{"formula": "PtAlIn", "sg": "#123", "case": "2/2 SL", "xc": "r²SCAN", "volume [Å³/atom]": 19.5}
{"formula": "Ca₂Sn₂AsP", "sg": "#99", "xc": "HSE", "volume [Å³/atom]": 26.5}